1. Nb3W5 in Pm: PBEsol θD from the mean sound velocity 297.9 K